DFT results

We ran r2SCAN+rVV10 on monoclinic Ni4Bi2S [P21] and found that its volume is 16 A^3/atom.